Calculated properties

SG4 predicts that N5TiV2Zr2 [R3m] has a calculated band gap of 0.00 eV.
rev-vdW-DF2 gives Ag2F2SeSr2Te [P4mm] a calculated band gap of 0.89 eV.